At the r2SCAN level, La2NiZn5 (Cmcm) shows a states at the Fermi level per eV per atom of its element (La 5d) of 1.06, a states at the Fermi level per eV per atom of its element (La 4f) of 0.12, a states at the Fermi level per eV per atom of its element (Ni 3d) of 0.39 and a states at the Fermi level per eV per atom of its element (Zn 3d) of 0.009.
According to r²SCAN+rVV10, Na3TlCe2Se6 (C2/m) has a states at the Fermi level per eV per atom of its element (Tl 6s) of 0.95, a states at the Fermi level per eV per atom of its element (Tl 6p) of 0.006, a states at the Fermi level per eV per atom of its element (Ce 5d) of 0.15, a states at the Fermi level per eV per atom of its element (Ce 4f) of 4.56 and a states at the Fermi level per eV per atom of its element (Se 4p) of 0.24.
At the r2SCAN level, Ti6Sn2ON (C2/m) shows a states at the Fermi level per eV per atom of its element (Ti 3d) of 0.96, a states at the Fermi level per eV per atom of its element (Sn 5s) of 0.010, a states at the Fermi level per eV per atom of its element (Sn 5p) of 0.15, a states at the Fermi level per eV per atom of its element (O 2p) of 0.074 and a states at the Fermi level per eV per atom of its element (N 2p) of 0.071.
At the r²SCAN+rVV10 level, La4Ir2Br (R-3m) shows a states at the Fermi level per eV per atom of its element (La 5d) of 0.69, a states at the Fermi level per eV per atom of its element (La 4f) of 0.072, a states at the Fermi level per eV per atom of its element (Ir 5d) of 0.051 and a states at the Fermi level per eV per atom of its element (Br 4p) of 0.045.